Calculated properties

* Ga3AlIn2N6 [No. 157], +3% uniaxial strain along [1-100]: HSE06@PBE calculated Eg^dir 2.253 eV
* Sc2InN3 [Immm], +2.4% biaxial strain in the (001) plane, other dimensions held: RPBE calculated Eg^dir 1.683 eV
* strontium hydride fluoride [No. 216], -1.5% biaxial strain in the (001) plane: LAK calculated Eg^dir 5.045 eV
* Cd2HgS2Se [No. 156]: DFT-r2SCAN calculated Eg^dir 0.394 eV